1. B3 CaSe: r²SCAN+rVV10 bulk modulus B0 36 GPa [measured: CaSe (Fm-3m): bulk modulus 51 GPa]
2. orthorhombic Sc3SeS2 in Immm, F interstitial: r²SCAN interstitial fluorine binding energy 3.18 eV, excess volume of the cell with one added F atom over the pristine cell 20.6 Å3, change in total magnetic moment of the cell on adding one F atom 0.00 Bohr magnetons